First-principles data

Crystal & Space group & Case & Method & Remark & Lowest resonant phonon-scattering frequency (sharp or broad, from the scattering phase shifts) [THz] \\
\hline
3C-SiC & F-43m & Mn on Si's site, charge +1, 2 unpaired electrons & PBEsol (partly with r²SCAN force constants) + T-matrix & not checked against measurements; the defect's scattering is probably a little low; a charged defect's resonance can depend on the cell's size; leaves out scattering by the defect's spin or reorientation; from a small supercell, whose images affect the defect strongly & 6.9 \\